First-principles data

crystal, space group, functional, "α_V/3 (300 K, full QHA, HSE06) [10⁻⁶/K]", expt.
delafossite CuGaO2, R-3m, fully quasi-harmonic phonons in HSE06 (with r2SCAN's k-mesh correction), 7.1, -
phenakite (beryllium orthosilicate), -, fully quasi-harmonic phonons in HSE06 (with r2SCAN's k-mesh correction), 3.0, linear thermal expansion coefficient 6.4 10⁻⁶/K (phenacite)